compound; functional; remark; log10 of the forward rate constant in s⁻¹ (200 °C); log10 of the forward rate constant in s⁻¹ (300 °C); log10 of the forward rate constant in s⁻¹ (400 °C); log10 of the backward rate constant in s⁻¹ (300 °C, per site at unit coverages); log10 of the reaction probability per collision from the gas (300 °C)
surface reaction CH₂NH_ads → CH₂N_ads + H_ads on single-crystal Mo(111); harmonic transition-state theory on optB88-vdW//rev-vdW-DF2; the same calculation in rev-vdW-DF2 missed its lab check on barriers; 2.8; 4.6; 5.9; 0.6; 0.0